Calculated properties

| formula | symmetry | method | result |
|---|---|---|---|
| Sr2SeCl2 | P-3m1, No. 164 | r²SCAN+rVV10 | hole self-trapping energy 0.65 eV; depth of the self-trapped hole's level 1.62 eV; hole hopping barrier 0.29 eV |
| RbMgCl3 (rubidium magnesium trichloride) | Pm-3m, No. 221 | r²SCAN+rVV10 | hole self-trapping energy 0.74 eV; depth of the self-trapped hole's level 2.56 eV; hole hopping barrier 0.18 eV |
| NaInO2 (sodium indate) | R-3m, No. 166 | r2SCAN | hole self-trapping energy 0.39 eV; depth of the self-trapped hole's level 1.26 eV |
| xenotime-type lutetium(III) phosphate | - | r2SCAN | hole self-trapping energy 0.51 eV; depth of the self-trapped hole's level 1.64 eV |
| rock-salt caesium chloride | - | r²SCAN+rVV10 | hole self-trapping energy 0.97 eV; depth of the self-trapped hole's level 3.14 eV |
| Tl2BeCl4 | Pnma | r2SCAN | hole self-trapping energy 0.73 eV; depth of the self-trapped hole's level 2.02 eV; hole hopping barrier 0.31 eV |
| VCaNaO4 | Cmcm, No. 63 | r2SCAN | hole self-trapping energy 0.71 eV; depth of the self-trapped hole's level 1.81 eV |
| KSiBO4 | P31c, No. 159 | r2SCAN | hole self-trapping energy 0.54 eV; depth of the self-trapped hole's level 1.77 eV |
| AlPO4 (aluminium orthophosphate) | Cmcm, No. 63 | r2SCAN | hole self-trapping energy 0.83 eV; depth of the self-trapped hole's level 2.37 eV |
| K2NiF4-type rubidium tetrachlorocadmate | - | r²SCAN+rVV10 | hole self-trapping energy 0.87 eV; depth of the self-trapped hole's level 2.66 eV |
| brucite (MDH) | - | r²SCAN+rVV10 | hole self-trapping energy 0.86 eV; depth of the self-trapped hole's level 2.79 eV |
| Sc2Ba3O5S | P4/mmm, No. 123 | r2SCAN | hole self-trapping energy 0.20 eV; depth of the self-trapped hole's level 0.77 eV |
| KI | P63/mmc | r²SCAN+rVV10 | hole self-trapping energy 0.62 eV; depth of the self-trapped hole's level 2.13 eV; hole hopping barrier 0.18 eV |
| CaIF | P4/nmm, No. 129 | r²SCAN+rVV10 | hole self-trapping energy 0.43 eV; depth of the self-trapped hole's level 1.40 eV |
| K2PtF6 (potassium hexafluoroplatinate) | Pnma, No. 62 | r²SCAN+rVV10 | hole self-trapping energy 1.12 eV; depth of the self-trapped hole's level 2.35 eV |
| K2GeTeO6 | R3, No. 146 | r2SCAN | hole self-trapping energy 1.13 eV; depth of the self-trapped hole's level 2.84 eV |